formula	symmetry	theory	magnitude of the Ta quadrupole coupling constant [MHz]	highest-frequency Ta NQR line [MHz]	principal EFG component Vzz at the C site [×10²¹ V/m²]	C-site field-gradient asymmetry parameter
Zr4TaC4	I4/m	r2SCAN	4105	880	-1.00	0.41